CaNiSi2 in R-3m; MS1; energy of formation -0.45 eV/atom